First-principles data

Compound & Symmetry & Case & Method & Remark & ΔEf [eV] \\
\hline
BiSb3Se4Te2 & - & neutral Bi-on-Se antisite (site 2 of 4) in a sheet, 20-atom cell, from the pure elements & r2SCAN & - & 0.97 \\
PtNi3Al4 & P4/mmm & neutral Al-on-Pt antisite, 32-atom cell, from the pure elements & r2SCAN & - & 1.74 \\
rutile MgF2 & P42/mnm & neutral F vacancy, under -2.4% of biaxial strain in the (001) plane, 24-atom cell, Mg-rich & MACE-MPA-0 (machine-learned potential) & - & 0.21 \\
Ir1 O8 Ru2 Ti1 & No. 35 & neutral Ru vacancy (site 1 of 2), relative to the pure elements, supercell of 24 atoms & LAK & doubtful: it includes the strain energy of another functional's geometry & 5.05 \\
C2 Hf2 N1 Zr1 & No. 156 & neutral Zr-on-Hf antisite defect (next to 3 C and 3 N), in-plane strain: +2.4% biaxial, plane: (0001), cell size: 24 atoms, μi = μi(pure element) & PBEsol & doubtful: it includes the strain energy of another functional's geometry & 0.04 \\
Ge10 Si1 Sn1 & No. 6 & neutral Ge vacancy (site 7 of 10), relative to the pure elements, supercell of 24 atoms & PBEsol+D3(BJ) & doubtful: it includes the strain energy of another functional's geometry & 1.59 \\
O16 Sr2 Zr7 & No. 148 & neutral O vacancy (site 1 of 4), relative to the pure elements, supercell of 25 atoms & PBEsol & - & 6.73 \\
As2 Co1 Ni1 Si2 & No. 160 & neutral As vacancy (next to 3 Co, 1 Ni and 6 Si), relative to the pure elements, supercell of 24 atoms & PBE & - & 1.11 \\
Ti4PdPt3Ge4 & P-43m & neutral Pd-on-Ge antisite, 24-atom cell, from the pure elements & PBEsol & - & 2.56 \\
N3 Nb1 Ti1 Zr1 & No. 44 & neutral Zr vacancy, relative to the pure elements, supercell of 30 atoms & PBEsol & - & 2.92 \\
Ge2 Pd2 Sr1 & No. 139 & neutral H interstitial, relative to the pure elements, supercell of 25 atoms & LAK & doubtful: it includes the strain energy of another functional's geometry & 0.58 \\
Cs1 O9 W3 & No. 191 & neutral W vacancy, relative to the pure elements, supercell of 26 atoms & PBEsol & - & 15.91 \\
ordered TiSi0.5Ge0.5 & No. 12 & neutral Ti-on-Ge antisite defect, biaxially strained by +2.4% in the (001) plane (ordered-cell indices), supercell of 36 atoms, chemical potentials of the pure elements & r2SCAN & - & -0.65 \\
ordered In2Te2.5S0.5 & No. 8 & neutral Te vacancy (site 3 of 3), relative to the pure elements, supercell of 30 atoms & PBEsol & - & 0.76 \\
Nb2InC MAX phase & P63/mmc & neutral C-on-In antisite, 32-atom cell, from the pure elements & PBE & - & 3.07 \\
Al1 Ni1 & No. 166 & neutral H interstitial, biaxially strained by +1.6% in the (0001) plane ({111} in cubic notation), cell of 32 atoms, aluminum-rich conditions & r2SCAN & - & 0.23 \\
Br1 O2 Pb1 Sb1 & No. 107 & neutral Pb-on-Sb antisite defect, relative to the pure elements, supercell of 25 atoms & PBE & - & 0.31 \\
ordered TiS1.5Se0.5 & No. 156 & neutral Ti vacancy (next to 6 S), relative to the pure elements, supercell of 24 atoms & PET-OMat-S (machine-learned potential) & doubtful: it includes the strain energy of another functional's geometry & 4.94 \\
In1 N6 Sc5 & No. 12 & neutral N self-interstitial, relative to the pure elements, supercell of 24 atoms & MACE-MPA-0+D3(BJ) (machine-learned potential) & - & 3.41 \\
Ru2 Si2 Y1 & No. 139 & neutral Y vacancy, relative to the pure elements, supercell of 25 atoms & PBEsol & - & 5.28 \\
Al6 Ta1 Ti1 & No. 65 & neutral Al-on-Ti antisite defect, relative to the pure elements, supercell of 32 atoms & r2SCAN & doubtful: it includes the strain energy of another functional's geometry & 2.80 \\
Ag2 Cl6 Re1 & No. 148 & neutral Ag-on-Re antisite defect, relative to the pure elements, supercell of 36 atoms & rVV10 & not the ground state & 1.29 \\
cubic CdTe & - & neutral Te-on-Cd antisite defect, supercell of 32 atoms, under cadmium-rich conditions & PW91 & doubtful: it includes the strain energy of another functional's geometry & 3.26 \\
C1 Rh3 Y1 & No. 221 & neutral Y vacancy, relative to the pure elements, supercell of 40 atoms & r2SCAN & - & 4.83 \\